With r²SCAN+rVV10, we obtain for the PtInGe (101) surface [P4/nmm, no. 129] a surface energy γ of 1.03 J/m2. With r2SCAN meta-GGA, we obtain for the Fe3C (0001) surface [P6322, no. 182] a surface energy γ of 2.52 J/m2. With r2SCAN meta-GGA, we obtain for the RhSbAs (11-1) surface [P21/c, no. 14] a surface energy γ of 1.28 J/m2. Experimentally, Ni (Fm-3m) has a mean surface energy of 1.86 J/m² (in ultra high vacuum or helium). With r2SCAN meta-GGA, we obtain for the Ni (111) surface a surface energy γ of 2.13 J/m2. Calculations on the Mg13Ir3 (0001) surface [R-3c, no. 167] with r2SCAN meta-GGA yield a surface energy γ of 1.03 J/m2. With r2SCAN meta-GGA, we obtain for the BaLa2O2 (001) surface [I4/mmm, no. 139] a surface energy γ of 0.39 J/m2. With r2SCAN meta-GGA, we obtain for the ordered Mg0.2Zn0.8O (11-21) surface [P3m1, no. 156] (remark: may be polar) a surface energy γ of 1.36 J/m2. With r2SCAN meta-GGA, we obtain for the Li3VO4 (010) surface [Pmn21, no. 31] a surface energy γ of 0.51 J/m2. Calculations on the (01-18) surface of Na5Ag2Tl5 [R-3m] (another cut) with r2SCAN meta-GGA yield a surface energy γ of 0.43 J/m2. With r2SCAN meta-GGA, we obtain for the YRh5 (21-30) surface [P6/mmm, no. 191] a surface energy γ of 2.04 J/m2. With r2SCAN meta-GGA, we obtain for the TiFe7 (100) surface [Im-3m, no. 229] a surface energy γ of 2.38 J/m2. With r2SCAN meta-GGA, we obtain for the CuGaGeS4 (121) surface [I-4, no. 82] (remark: may be polar) a surface energy γ of 0.67 J/m2. With r2SCAN meta-GGA, we obtain for the lanarkite-type Pb2MoO5 (310) surface a surface energy γ of 0.35 J/m2. Calculations on the AgGa3As2Te2 (001) surface [P-4m2, no. 115] with r²SCAN+rVV10 yield a surface energy γ of 0.49 J/m2. Calculations on the Ag2ZnGeSe2S2 (230) surface [Pmn21, no. 31] with r2SCAN meta-GGA (remark: perhaps lowered by a distortion) yield a surface energy γ of 0.26 J/m2. Calculations on the ZnTi6N4 (001) surface [Cmcm, no. 63] with r2SCAN meta-GGA yield a surface energy γ of 2.18 J/m2. Calculations on the (111) surface of MnCo5Al4 [P4/mmm] with r2SCAN meta-GGA yield a surface energy γ of 2.47 J/m2. Calculations on the Sc2Pt4Al3 (010) surface [Cmce, no. 64] with r2SCAN meta-GGA yield a surface energy γ of 1.58 J/m2. With r²SCAN+rVV10, we obtain for the ordered WTe0.5S1.5 (11-20) surface [P3m1, no. 156] a surface energy γ of 1.78 J/m2. Calculations on the orthorhombic LaGaO3 (100) surface with r2SCAN meta-GGA yield a surface energy γ of 1.31 J/m2. With r²SCAN+rVV10, we obtain for the K2SeS2 (001) surface [Cmc21, no. 36] a surface energy γ of 0.30 J/m2. With r2SCAN meta-GGA, we obtain for the Ba2BiInSe5 (001) surface [Cmc21, no. 36] a surface energy γ of 0.58 J/m2. Calculations on the Ca3TeSe2 (130) surface [Immm, no. 71] with r²SCAN+rVV10 yield a surface energy γ of 0.51 J/m2. Calculations on the SrPdPtAs2 (010) surface [P21/c, no. 14] with r²SCAN+rVV10 yield a surface energy γ of 0.92 J/m2.